Relaxed structures from a DFT study of these cases:
- interstitial N in Nb3Al (Pm-3n)
- the rearranged defect that began as N on Al's site in Nb3Al (Pm-3n)
- the rearranged defect that began as N on Nb's site in Nb3Al (Pm-3n)

They can include metastable forms and reference structures, such as a clean host or a free molecule. Learned potentials proposed many of the starting structures, and made any amorphous part.

A periodic cell (Al54NNb162), relaxed in r2SCAN:
217
Lattice="15.5589 0 0 0 15.5589 0 0 0 15.5589" pbc="T T T"
Nb 2.606 3.868 0.034
Nb 7.787 3.887 0.025
Nb 13.002 3.893 0.008
Al 5.168 5.179 0.021
Al 10.356 5.182 0.003
Nb 2.564 6.484 0.019
Nb 7.818 9.069 0.019
Nb 12.984 9.065 0.004
Al 5.191 10.365 -0.001
Nb 7.793 14.247 0.015
Al 5.169 15.551 0.004
Nb 2.43 1.212 0.093
N 0.591 0.847 1.151
Nb 5.205 2.571 1.309
Nb 10.378 2.568 1.297
Nb 0.05 7.791 1.306
Nb 5.228 7.769 1.303
Nb 10.405 7.763 1.294
Nb 0.035 12.841 1.297
Nb 5.241 12.938 1.302
Nb 10.402 12.952 1.288
Nb 15.544 2.743 1.365
Nb 14.328 0.063 2.49
Nb 14.261 10.426 2.546
Nb 9.071 0.035 2.571
Nb 3.918 0.056 2.567
Al 7.779 2.597 2.599
Al 12.961 2.588 2.587
Nb 1.3 5.224 2.65
Nb 3.899 5.249 2.592
Nb 6.485 5.156 2.636
Nb 9.079 5.226 2.571
Nb 11.653 5.164 2.624
Nb 14.269 5.217 2.586
Al 2.608 7.806 2.601
Al 7.784 7.784 2.597
Al 12.969 7.786 2.585
Nb 1.299 10.345 2.616
Nb 6.489 10.342 2.628
Nb 11.663 10.344 2.615
Nb 3.911 10.408 2.565
Nb 9.084 10.411 2.558
Al 2.621 12.951 2.59
Al 7.79 12.967 2.595
Al 12.97 12.997 2.572
Nb 6.492 15.52 2.622
Nb 11.669 15.537 2.588
Al 2.635 2.671 2.676
Nb 1.384 15.478 2.77
Nb 5.191 2.628 3.916
Nb 10.357 2.623 3.89
Nb 5.167 7.801 3.898
Nb 10.343 7.801 3.888
Nb 15.525 7.8 3.887
Nb 5.181 12.979 3.901
Nb 10.351 12.989 3.88
Nb 15.526 13.009 3.863
Nb 15.51 2.661 3.954
Nb 12.941 1.286 5.143
Nb 12.935 11.686 5.145
Al 0.004 0.02 5.225
Al 5.201 0.009 5.198
Al 10.381 0.005 5.168
Nb 2.581 1.318 5.231
Nb 7.753 1.301 5.17
Nb 2.642 3.925 5.241
Nb 7.822 3.897 5.217
Nb 13 3.903 5.208
Al 0.004 5.221 5.212
Al 5.198 5.201 5.207
Al 10.378 5.194 5.191
Nb 2.57 6.506 5.192
Nb 7.753 6.493 5.171
Nb 12.932 6.501 5.161
Nb 2.633 9.093 5.21
Nb 7.824 9.078 5.216
Nb 13.006 9.084 5.201
Al 0.001 10.389 5.176
Al 5.196 10.379 5.19
Al 10.381 10.379 5.181
Nb 2.568 11.661 5.18
Nb 7.753 11.672 5.166
Nb 2.653 14.269 5.214
Nb 7.826 14.265 5.213
Nb 13.017 14.285 5.166
Nb 0.038 2.616 6.492
Nb 5.208 2.591 6.498
Nb 10.396 2.571 6.475
Nb 0.04 7.791 6.494
Nb 5.227 7.78 6.499
Nb 10.412 7.771 6.483
Nb 0.046 12.958 6.476
Nb 5.221 12.955 6.489
Nb 10.407 12.954 6.47
Nb 9.071 0.044 7.736
Nb 3.892 10.413 7.746
Nb 9.082 10.413 7.743
Nb 14.264 10.418 7.739
Nb 14.264 0.043 7.763
Nb 3.884 0.054 7.761
Al 2.59 2.612 7.814
Al 7.778 2.599 7.784
Al 12.963 2.597 7.763
Nb 1.296 5.17 7.835
Nb 3.891 5.235 7.77
Nb 6.487 5.156 7.829
Nb 9.075 5.229 7.752
Nb 11.668 5.157 7.814
Nb 14.256 5.229 7.763
Al 2.596 7.79 7.792
Al 7.784 7.784 7.784
Al 12.967 7.788 7.775
Nb 1.293 10.343 7.806
Nb 6.491 10.339 7.812
Nb 11.673 10.345 7.803
Al 2.596 12.971 7.782
Al 7.785 12.968 7.778
Al 12.972 12.974 7.754
Nb 1.311 15.534 7.819
Nb 6.49 15.522 7.819
Nb 11.669 15.522 7.784
Nb 5.165 2.61 9.09
Nb 10.344 2.619 9.07
Nb 15.513 2.608 9.082
Nb 5.156 7.786 9.083
Nb 10.34 7.794 9.075
Nb 15.518 7.788 9.078
Nb 5.158 12.978 9.078
Nb 10.349 12.981 9.066
Nb 15.525 12.971 9.065
Nb 7.73 1.297 10.347
Nb 12.914 1.291 10.325
Nb 7.741 6.48 10.345
Nb 12.922 6.477 10.343
Nb 7.744 11.664 10.338
Nb 12.927 11.665 10.33
Al 10.362 -0.001 10.354
Al 15.552 0 10.35
Nb 2.559 1.3 10.383
Nb 2.629 3.891 10.414
Nb 7.808 3.885 10.409
Nb 12.985 3.895 10.376
Al 5.184 5.182 10.393
Al 10.364 5.185 10.375
Al 15.551 5.184 10.384
Nb 2.554 6.475 10.368
Nb 2.63 9.075 10.394
Nb 7.814 9.072 10.402
Nb 12.997 9.073 10.391
Al 5.187 10.368 10.368
Al 10.371 10.37 10.364
Al 15.555 10.369 10.366
Nb 2.556 11.652 10.35
Nb 2.625 14.266 10.389
Nb 7.807 14.262 10.396
Nb 12.988 14.263 10.365
Al 5.179 15.557 10.384
Nb 0.023 12.959 11.648
Nb 0.019 2.574 11.693
Nb 5.184 2.573 11.69
Nb 10.367 2.568 11.656
Nb 0.038 7.766 11.673
Nb 5.22 7.766 11.675
Nb 10.4 7.76 11.666
Nb 5.217 12.944 11.658
Nb 10.392 12.947 11.65
Nb 9.055 0.034 12.92
Nb 14.22 0.052 12.874
Al 12.928 2.598 12.94
Nb 9.064 5.209 12.937
Nb 14.254 5.192 12.939
Nb 3.901 10.387 12.927
Nb 9.074 10.403 12.926
Nb 14.253 10.391 12.924
Al 2.588 12.934 12.943
Al 12.958 12.958 12.947
Nb 1.295 15.496 12.928
Nb 3.867 0.016 12.952
Al 2.57 2.564 13.02
Al 7.754 2.583 12.974
Nb 1.296 5.13 13.013
Nb 6.47 5.14 13.018
Nb 3.881 5.195 12.955
Nb 11.644 5.152 12.999
Al 2.595 7.757 12.974
Al 7.776 7.768 12.968
Al 12.96 7.765 12.959
Nb 1.293 10.311 12.979
Nb 6.481 10.321 12.994
Nb 11.656 10.323 12.987
Al 7.772 12.956 12.96
Nb 6.466 15.502 13.002
Nb 11.641 15.507 12.984
Nb 15.481 2.663 14.208
Nb 15.519 7.782 14.248
Nb 15.524 12.868 14.232
Nb 10.335 12.98 14.25
Nb 5.136 2.599 14.291
Nb 10.329 2.607 14.263
Nb 5.154 7.78 14.267
Nb 10.334 7.79 14.26
Nb 5.146 12.969 14.258
Al 15.416 15.362 15.335
Nb 7.723 1.29 15.548
Nb 12.832 1.311 15.505
Nb 7.73 6.482 15.545
Nb 12.914 6.48 15.533
Al 0 10.328 15.544
Nb 7.742 11.669 15.537
Nb 12.94 11.653 15.53
Nb 2.663 14.194 15.517
Al 10.324 15.555 15.549
Al 15.556 5.242 15.557
Nb 2.634 9.064 15.557
Al 10.371 10.374 15.551
Nb 2.559 11.662 15.555
Nb 12.917 14.256 15.552

A periodic cell (Al54NNb162), relaxed in r2SCAN:
217
Lattice="15.5589 0 0 0 15.5589 0 0 0 15.5589" pbc="T T T"
Al 5.144 0 0
Nb 2.461 1.259 0.043
Nb 7.751 1.303 -0.001
Nb 2.573 3.866 0.011
Nb 7.754 3.891 0.002
Al 5.164 5.188 0.011
Al 10.363 5.186 0.005
Al 15.555 5.16 0.015
Nb 2.577 6.475 0.015
Nb 7.767 6.481 0.009
Nb 2.577 9.084 0.015
Nb 7.767 9.078 0.009
Al 5.164 10.371 0.011
Al 10.363 10.373 0.005
Al 15.555 10.398 0.015
Nb 2.573 11.693 0.011
Nb 7.754 11.668 0.002
Nb 2.461 14.3 0.043
Nb 7.751 14.255 -0.001
N 0.774 0 1.1
Nb 0.085 2.4 1.253
Nb 5.227 2.598 1.296
Nb 10.408 2.586 1.297
Nb 0.05 7.779 1.274
Nb 5.222 7.779 1.305
Nb 10.426 7.779 1.303
Nb 5.227 12.961 1.296
Nb 10.408 12.973 1.297
Nb 0.085 13.159 1.253
Nb 14.334 0 2.51
Nb 3.998 0 2.592
Nb 6.489 0 2.634
Nb 9.078 0 2.558
Nb 11.68 0 2.562
Al 2.636 2.61 2.641
Al 7.788 2.598 2.594
Al 13.006 2.564 2.562
Nb 1.295 5.178 2.623
Nb 3.887 5.187 2.571
Nb 6.481 5.184 2.633
Nb 9.081 5.194 2.562
Nb 11.696 5.173 2.626
Nb 14.286 5.166 2.558
Al 2.589 7.779 2.605
Al 7.78 7.779 2.598
Al 12.981 7.779 2.584
Nb 1.295 10.381 2.623
Nb 3.887 10.372 2.571
Nb 6.481 10.375 2.633
Nb 9.081 10.365 2.562
Nb 11.696 10.386 2.626
Nb 14.286 10.393 2.558
Al 2.636 12.949 2.641
Al 7.788 12.961 2.594
Al 13.006 12.994 2.562
Nb 1.487 0 2.922
Nb 0.012 2.59 3.893
Nb 5.191 2.603 3.912
Nb 10.352 2.604 3.87
Nb 5.142 7.779 3.897
Nb 10.345 7.779 3.877
Nb 15.523 7.779 3.891
Nb 0.012 12.969 3.893
Nb 5.191 12.955 3.912
Nb 10.352 12.955 3.87
Al 10.402 0 5.147
Nb 13.001 1.278 5.135
Nb 13.001 14.281 5.135
Al 5.24 0 5.224
Nb 7.816 1.305 5.189
Nb 2.62 3.892 5.221
Nb 7.799 3.894 5.186
Nb 12.995 3.877 5.157
Al 0.02 5.184 5.19
Al 5.204 5.191 5.198
Al 10.397 5.186 5.178
Nb 2.607 6.483 5.194
Nb 7.799 6.484 5.185
Nb 12.989 6.48 5.173
Nb 2.607 9.076 5.194
Nb 7.799 9.075 5.185
Nb 12.989 9.079 5.173
Al 0.02 10.375 5.19
Al 5.204 10.368 5.198
Al 10.397 10.373 5.178
Nb 2.62 11.667 5.221
Nb 7.799 11.665 5.186
Nb 12.995 11.682 5.157
Nb 7.816 14.254 5.189
Al 0.014 0 5.26
Nb 2.66 1.324 5.277
Nb 2.66 14.235 5.277
Nb 0.056 2.592 6.498
Nb 5.235 2.608 6.51
Nb 10.419 2.581 6.46
Nb 0.052 7.779 6.485
Nb 5.238 7.779 6.494
Nb 10.421 7.779 6.472
Nb 0.056 12.967 6.498
Nb 5.235 12.951 6.51
Nb 10.419 12.978 6.46
Nb 9.081 0 7.701
Nb 14.263 0 7.74
Al 12.973 2.594 7.745
Nb 9.09 5.194 7.725
Nb 14.267 5.193 7.733
Nb 9.09 10.365 7.725
Nb 14.267 10.366 7.733
Al 12.973 12.964 7.745
Nb 1.328 0 7.844
Nb 3.901 0 7.77
Nb 6.504 0 7.849
Nb 11.665 0 7.779
Al 2.599 2.607 7.821
Al 7.792 2.596 7.78
Nb 1.297 5.197 7.837
Nb 3.901 5.201 7.752
Nb 6.491 5.185 7.838
Nb 11.672 5.186 7.822
Al 2.597 7.779 7.787
Al 7.785 7.779 7.781
Al 12.968 7.779 7.767
Nb 1.297 10.362 7.837
Nb 3.901 10.358 7.752
Nb 6.491 10.374 7.838
Nb 11.672 10.373 7.822
Al 2.599 12.952 7.821
Al 7.792 12.963 7.78
Nb 5.16 2.594 9.094
Nb 10.341 2.611 9.061
Nb 15.51 2.616 9.07
Nb 5.146 7.779 9.081
Nb 10.334 7.779 9.065
Nb 15.511 7.779 9.07
Nb 10.341 12.948 9.061
Nb 15.51 12.943 9.07
Nb 5.16 12.965 9.094
Al 10.351 0 10.333
Al 15.551 0 10.311
Nb 12.935 1.296 10.319
Nb 12.954 3.91 10.348
Nb 12.954 11.649 10.348
Nb 12.935 14.263 10.319
Al 5.18 0 10.4
Nb 2.595 1.297 10.396
Nb 7.766 1.299 10.372
Nb 2.59 3.915 10.388
Nb 7.778 3.895 10.375
Al 5.186 5.19 10.386
Al 10.367 5.191 10.369
Al 15.552 5.195 10.381
Nb 2.592 6.486 10.385
Nb 7.778 6.49 10.377
Nb 12.958 6.487 10.366
Nb 2.592 9.073 10.385
Nb 7.778 9.069 10.377
Nb 12.958 9.072 10.366
Al 5.186 10.369 10.386
Al 10.367 10.367 10.369
Al 15.552 10.364 10.381
Nb 2.59 11.644 10.388
Nb 7.778 11.664 10.375
Nb 2.595 14.262 10.396
Nb 7.766 14.26 10.372
Nb 10.373 2.585 11.638
Nb 10.373 12.974 11.638
Nb 0.023 2.575 11.651
Nb 5.206 2.601 11.682
Nb 0.044 7.779 11.691
Nb 5.233 7.779 11.688
Nb 10.401 7.779 11.672
Nb 0.023 12.984 11.651
Nb 5.206 12.958 11.682
Nb 14.165 0 12.737
Nb 1.296 0 12.876
Nb 3.86 0 12.945
Nb 9.06 0 12.893
Al 12.92 2.6 12.928
Nb 3.881 5.176 12.936
Nb 9.072 5.184 12.919
Nb 14.247 5.189 12.928
Nb 3.881 10.383 12.936
Nb 9.072 10.375 12.919
Nb 14.247 10.369 12.928
Al 12.92 12.959 12.928
Nb 6.449 0 13.023
Nb 11.604 0 12.979
Al 2.567 2.59 12.99
Al 7.753 2.594 12.965
Nb 1.288 5.194 13.024
Nb 6.469 5.195 13.023
Nb 11.642 5.196 13.014
Al 2.594 7.779 12.984
Al 7.777 7.779 12.976
Al 12.953 7.779 12.965
Nb 1.288 10.365 13.024
Nb 6.469 10.364 13.023
Nb 11.642 10.363 13.014
Al 2.567 12.969 12.99
Al 7.753 12.965 12.965
Nb 15.465 2.661 14.192
Nb 15.465 12.897 14.192
Nb 5.12 2.598 14.276
Nb 10.304 2.611 14.258
Nb 5.14 7.779 14.275
Nb 10.326 7.779 14.271
Nb 15.503 7.779 14.261
Nb 10.304 12.947 14.258
Nb 5.12 12.961 14.276
Al 15.276 0 15.154
Al 10.304 0 15.538
Nb 12.85 1.306 15.515
Nb 12.963 3.879 15.547
Nb 12.963 11.68 15.547
Nb 12.85 14.253 15.515
Nb 12.961 6.471 15.55
Nb 12.961 9.088 15.55

A periodic cell (Al54NNb162), relaxed in r2SCAN:
217
Lattice="15.5589 0 0 0 15.5589 0 0 0 15.5589" pbc="T T T"
Nb 2.548 1.297 0.045
Nb 7.747 1.298 0.028
Al 0.001 5.166 0.001
Al 5.182 5.189 0.009
Al 10.382 5.171 0.006
Nb 2.557 6.48 0.037
Nb 7.755 6.48 0.034
Nb 12.945 6.46 0.03
Al 5.179 10.374 0
Al 15.553 10.354 0.001
Nb 12.932 11.642 0.007
Nb 2.556 11.672 0.036
Nb 7.748 11.663 0.033
Nb 0.003 2.576 1.272
Nb 5.209 2.631 1.291
Nb 10.347 2.615 1.283
Nb 5.18 7.818 1.299
Nb 10.372 7.797 1.296
Nb 15.55 7.79 1.295
Nb 0.023 12.98 1.304
Nb 5.19 13.004 1.292
Nb 10.333 12.974 1.282
Nb 14.13 15.325 2.398
Nb 1.321 0.017 2.59
Nb 3.921 0.043 2.585
Nb 9.058 0.006 2.566
Al 2.682 2.64 2.606
Al 7.795 2.591 2.591
Al 12.934 2.565 2.597
Nb 11.676 5.141 2.588
Nb 1.289 5.172 2.57
Nb 3.915 5.248 2.627
Nb 6.489 5.156 2.582
Nb 9.091 5.209 2.61
Nb 14.298 5.195 2.645
Al 12.966 7.749 2.598
Al 2.592 7.799 2.599
Al 7.782 7.774 2.592
Nb 6.473 10.337 2.602
Nb 11.646 10.31 2.601
Nb 14.26 10.349 2.59
Nb 1.298 10.362 2.602
Nb 3.886 10.414 2.586
Nb 9.064 10.392 2.579
Al 12.888 12.853 2.587
Al 2.592 12.986 2.592
Al 7.754 12.959 2.589
Nb 6.477 15.544 2.607
Nb 11.599 15.523 2.622
N 15.231 1.297 2.921
Nb 5.242 2.585 3.908
Nb 10.376 2.562 3.888
Nb 10.379 7.724 3.891
Nb 0.003 7.803 3.892
Nb 5.2 7.758 3.891
Nb 5.17 12.94 3.897
Nb 10.305 12.904 3.897
Nb 15.507 12.957 3.854
Nb 0.195 2.827 4.022
Nb 7.823 3.891 5.148
Nb 7.797 9.068 5.15
Nb 2.603 14.304 5.144
Nb 12.98 14.275 5.111
Al 5.192 0.009 5.191
Al 15.555 0.028 5.218
Nb 2.606 1.33 5.24
Nb 7.759 1.312 5.228
Nb 2.689 3.923 5.223
Nb 13.041 3.878 5.172
Al 5.219 5.204 5.198
Al 10.393 5.172 5.194
Nb 2.587 6.51 5.22
Nb 7.771 6.489 5.228
Nb 12.928 6.497 5.24
Nb 2.62 9.088 5.172
Nb 13.001 9.076 5.151
Al 5.178 10.381 5.187
Al 10.361 10.355 5.185
Al 15.554 10.403 5.186
Nb 2.563 11.692 5.207
Nb 7.744 11.667 5.223
Nb 12.912 11.655 5.224
Nb 7.787 14.258 5.15
Al 10.341 15.546 5.186
Nb 12.872 1.297 5.28
Al 0.006 5.299 5.265
Nb 5.186 2.629 6.497
Nb 10.389 2.61 6.485
Nb 5.181 7.826 6.49
Nb 10.368 7.806 6.488
Nb 15.552 7.842 6.507
Nb 0.005 13.011 6.476
Nb 5.184 13.008 6.477
Nb 10.37 12.99 6.474
Nb 15.53 2.629 6.553
Nb 3.891 0.043 7.768
Nb 9.065 0.033 7.768
Nb 14.264 0.032 7.776
Al 2.608 2.611 7.812
Al 7.795 2.6 7.782
Al 12.966 2.607 7.811
Nb 1.311 5.178 7.819
Nb 3.904 5.248 7.807
Nb 6.498 5.153 7.787
Nb 9.084 5.233 7.796
Nb 11.678 5.162 7.782
Nb 14.255 5.248 7.847
Al 2.598 7.798 7.789
Al 7.782 7.784 7.783
Al 12.967 7.797 7.791
Nb 6.48 10.338 7.785
Nb 11.664 10.346 7.784
Nb 1.297 10.355 7.78
Nb 3.886 10.427 7.775
Nb 9.07 10.412 7.774
Nb 14.261 10.428 7.774
Al 2.587 12.981 7.77
Al 7.77 12.967 7.775
Al 12.958 12.98 7.759
Nb 1.31 15.537 7.805
Nb 6.49 15.534 7.789
Nb 11.667 15.542 7.763
Nb 0.027 2.587 9.094
Nb 5.22 2.573 9.095
Nb 10.385 2.56 9.087
Nb 5.199 7.75 9.086
Nb 10.378 7.74 9.082
Nb 0.014 7.76 9.088
Nb 5.173 12.935 9.075
Nb 10.356 12.919 9.068
Nb 15.542 12.943 9.061
Nb 7.818 3.894 10.346
Nb 7.81 9.076 10.342
Nb 2.632 14.264 10.346
Nb 7.806 14.258 10.334
Nb 13.004 14.261 10.329
Al 0.002 0.002 10.358
Al 5.187 0.004 10.37
Nb 2.565 1.295 10.405
Nb 7.749 1.297 10.403
Nb 12.924 1.281 10.393
Nb 2.641 3.907 10.366
Nb 13.002 3.894 10.365
Al 0.004 5.193 10.398
Al 5.195 5.195 10.386
Al 10.377 5.185 10.382
Nb 2.56 6.489 10.404
Nb 7.754 6.485 10.405
Nb 12.929 6.485 10.409
Nb 2.633 9.088 10.355
Nb 13.002 9.084 10.355
Al 0.001 10.378 10.37
Al 5.187 10.38 10.373
Al 10.369 10.368 10.37
Nb 2.559 11.672 10.397
Nb 7.747 11.667 10.398
Nb 12.924 11.663 10.381
Al 10.37 15.552 10.357
Nb 5.175 2.629 11.669
Nb 10.363 2.618 11.662
Nb 15.545 2.608 11.675
Nb 5.18 7.824 11.674
Nb 10.368 7.815 11.672
Nb 15.55 7.815 11.679
Nb 0.011 12.996 11.663
Nb 5.186 13.005 11.666
Nb 10.365 12.999 11.654
Nb 3.888 0.026 12.95
Nb 9.057 0.02 12.932
Nb 14.244 0.008 12.91
Al 12.954 12.949 12.933
Nb 1.302 15.521 12.943
Al 2.598 2.589 12.971
Al 7.782 2.589 12.965
Al 12.961 2.584 12.96
Nb 1.301 5.148 12.962
Nb 6.486 5.147 12.966
Nb 11.675 5.144 12.968
Nb 3.888 5.222 12.984
Nb 9.077 5.217 12.979
Nb 14.255 5.212 12.982
Al 2.593 7.778 12.973
Al 7.779 7.772 12.965
Al 12.965 7.771 12.974
Nb 1.295 10.334 12.973
Nb 6.478 10.328 12.972
Nb 11.662 10.326 12.971
Nb 3.886 10.412 12.96
Nb 9.066 10.402 12.954
Nb 14.261 10.395 12.952
Al 2.584 12.963 12.97
Al 7.766 12.957 12.957
Nb 6.483 15.523 12.977
Nb 11.655 15.523 12.966
Nb 0.008 2.55 14.231
Nb 10.345 12.904 14.248
Nb 15.525 12.904 14.237
Nb 5.202 2.567 14.264
Nb 10.384 2.551 14.261
Nb 0.007 7.738 14.266
Nb 5.193 7.74 14.266
Nb 10.377 7.725 14.266
Nb 5.168 12.93 14.264
Nb 12.912 1.263 15.546
Nb 13.008 3.848 15.549
Nb 2.62 3.881 15.531
Nb 7.806 3.888 15.52
Nb 2.619 9.076 15.533
Nb 7.797 9.064 15.519
Nb 12.98 9.065 15.532
Nb 7.786 14.245 15.511
Nb 12.929 14.229 15.463
Nb 2.621 14.271 15.532
Al 10.34 15.541 15.544
Al 15.546 15.512 15.471
Al 5.181 0.004 15.554
Al 10.363 10.354 15.554

A periodic cell (Al53NNb162), relaxed in r2SCAN:
216
Lattice="15.5589 0 0 0 15.5589 0 0 0 15.5589" pbc="T T T"
Al 5.276 0 0.016
Al 10.413 0 0.015
Nb 7.807 1.296 0.013
Nb 13.104 1.257 0.006
Nb 7.802 3.889 0.013
Nb 12.984 3.873 0
Al 10.391 5.185 0.002
Nb 2.615 6.474 -0.001
Nb 12.972 6.498 0
Nb 2.615 9.085 -0.001
Nb 12.972 9.061 0
Al 10.391 10.374 0.002
Nb 7.802 11.67 0.013
Nb 12.984 11.686 0
Nb 7.807 14.263 0.013
Nb 13.104 14.302 0.006
Nb 0.488 0 0.786
Nb 5.176 2.585 1.319
Nb 10.368 2.582 1.295
Nb 5.169 7.779 1.292
Nb 10.344 7.779 1.298
Nb 15.541 7.779 1.323
Nb 5.176 12.974 1.319
Nb 10.368 12.977 1.295
Nb 15.534 2.776 1.358
Nb 15.534 12.783 1.358
Nb 3.759 0 2.589
Nb 6.445 0 2.6
Nb 9.091 0 2.595
Nb 11.716 0 2.564
Al 2.612 2.638 2.573
Al 7.791 2.584 2.599
Al 12.96 2.593 2.591
Nb 1.32 5.224 2.555
Nb 3.915 5.22 2.63
Nb 6.489 5.175 2.556
Nb 9.094 5.18 2.632
Nb 11.675 5.195 2.558
Nb 14.269 5.176 2.631
Al 2.618 7.779 2.594
Al 7.792 7.779 2.594
Al 12.977 7.779 2.594
Nb 1.32 10.334 2.555
Nb 3.915 10.339 2.63
Nb 6.489 10.384 2.556
Nb 9.094 10.379 2.632
Nb 11.675 10.364 2.558
Nb 14.269 10.383 2.631
Al 2.612 12.921 2.573
Al 7.791 12.975 2.599
Al 12.96 12.966 2.591
Nb 14.314 0 2.74
Nb 0.045 2.541 3.883
Nb 5.192 2.558 3.867
Nb 10.4 2.599 3.886
Nb 0.06 7.779 3.888
Nb 5.246 7.779 3.895
Nb 10.418 7.779 3.892
Nb 0.045 13.018 3.883
Nb 5.192 13.001 3.867
Nb 10.4 12.96 3.886
Al 5.17 0 5.168
Al 10.359 0 5.17
Nb 2.584 1.28 5.235
Nb 7.766 1.289 5.184
Nb 12.95 1.283 5.186
Nb 2.607 3.864 5.187
Nb 7.78 3.885 5.183
Nb 12.982 3.895 5.181
Al 0.012 5.179 5.174
Al 5.193 5.175 5.186
Al 10.378 5.185 5.188
Nb 2.605 6.474 5.189
Nb 7.784 6.478 5.191
Nb 12.969 6.486 5.19
Nb 2.605 9.084 5.189
Nb 7.784 9.081 5.191
Nb 12.969 9.073 5.19
Al 0.012 10.379 5.174
Al 5.193 10.384 5.186
Al 10.378 10.374 5.188
Nb 2.607 11.695 5.187
Nb 7.78 11.674 5.183
Nb 12.982 11.664 5.181
Nb 2.584 14.279 5.235
Nb 7.766 14.269 5.184
Nb 12.95 14.276 5.186
Al 15.518 0 5.319
Nb 5.132 2.584 6.476
Nb 10.329 2.593 6.481
Nb 15.508 2.619 6.479
Nb 5.148 7.779 6.483
Nb 10.34 7.779 6.487
Nb 15.533 7.779 6.485
Nb 15.508 12.94 6.479
Nb 5.132 12.975 6.476
Nb 10.329 12.966 6.481
Nb 11.66 0 7.742
Nb 1.299 5.184 7.733
Nb 6.472 5.201 7.745
Nb 11.667 5.204 7.741
Nb 1.299 10.375 7.733
Nb 6.472 10.358 7.745
Nb 11.667 10.355 7.741
Nb 1.267 0 7.827
Nb 3.884 0 7.764
Nb 6.47 0 7.777
Nb 9.051 0 7.786
Nb 14.223 0 7.83
Al 2.578 2.585 7.796
Al 7.758 2.594 7.778
Al 12.95 2.602 7.767
Nb 3.887 5.167 7.806
Nb 9.069 5.172 7.812
Nb 14.266 5.182 7.798
Al 2.601 7.779 7.779
Al 7.787 7.779 7.781
Al 12.976 7.779 7.782
Nb 3.887 10.392 7.806
Nb 9.069 10.387 7.812
Nb 14.266 10.377 7.798
Al 2.578 12.974 7.796
Al 7.758 12.965 7.778
Al 12.95 12.957 7.767
Nb 0.003 2.578 9.08
Nb 5.198 2.589 9.094
Nb 10.382 2.597 9.065
Nb 0.05 7.779 9.072
Nb 5.235 7.779 9.073
Nb 10.419 7.779 9.077
Nb 0.003 12.981 9.08
Nb 5.198 12.97 9.094
Nb 10.382 12.962 9.065
Nb 12.941 1.314 10.349
Nb 12.941 14.245 10.349
Al 5.167 0 10.37
Al 10.352 0 10.368
Al 15.555 0 10.367
Nb 2.565 1.28 10.398
Nb 7.765 1.301 10.374
Nb 2.577 3.876 10.385
Nb 7.764 3.892 10.374
Nb 12.955 3.889 10.363
Al 5.173 5.188 10.372
Al 10.365 5.187 10.371
Al 15.554 5.179 10.366
Nb 2.583 6.482 10.371
Nb 7.773 6.483 10.376
Nb 12.966 6.477 10.373
Nb 2.583 9.077 10.371
Nb 7.773 9.076 10.376
Nb 12.966 9.082 10.373
Al 5.173 10.371 10.372
Al 10.365 10.371 10.371
Al 15.554 10.38 10.366
Nb 2.577 11.683 10.385
Nb 7.764 11.667 10.374
Nb 12.955 11.669 10.363
Nb 2.565 14.279 10.398
Nb 7.765 14.258 10.374
Nb 5.158 2.596 11.663
Nb 10.326 2.603 11.67
Nb 15.511 2.589 11.685
Nb 5.145 7.779 11.674
Nb 10.344 7.779 11.669
Nb 15.529 7.779 11.662
Nb 5.158 12.963 11.663
Nb 10.326 12.956 11.67
Nb 15.511 12.97 11.685
Nb 14.168 0 12.796
Nb 6.499 0 12.932
Nb 1.28 5.182 12.934
Nb 6.483 5.2 12.924
Nb 11.679 5.189 12.922
Nb 1.28 10.377 12.934
Nb 6.483 10.359 12.924
Nb 11.679 10.37 12.922
Nb 3.9 0 12.996
Nb 9.075 0 12.99
Nb 11.627 0 12.979
Al 2.56 2.587 12.953
Al 7.774 2.597 12.974
Al 12.945 2.597 12.955
Nb 3.881 5.177 13
Nb 9.082 5.177 13.014
Nb 14.27 5.165 13.008
Al 2.594 7.779 12.961
Al 7.791 7.779 12.965
Al 12.982 7.779 12.961
Nb 3.881 10.382 13
Nb 9.082 10.382 13.014
Nb 14.27 10.394 13.008
Al 2.56 12.972 12.953
Al 7.774 12.962 12.974
Al 12.945 12.962 12.955
Nb 1.268 0 13.077
Nb 5.195 2.586 14.269
Nb 10.407 2.586 14.282
Nb 0.049 7.779 14.267
Nb 5.231 7.779 14.254
Nb 10.429 7.779 14.256
Nb 5.195 12.972 14.269
Nb 10.407 12.973 14.282
Nb 15.544 2.448 14.368
Nb 15.544 13.111 14.368
N 14.931 0 14.669
Nb 2.794 1.344 15.489
Nb 2.563 3.913 15.545
Al 15.556 5.217 15.541
Al 15.556 10.342 15.541
Nb 2.563 11.646 15.545
Nb 2.794 14.215 15.489
Al 5.2 5.182 15.555
Nb 7.797 6.484 15.556
Nb 7.797 9.075 15.556
Al 5.2 10.377 15.555
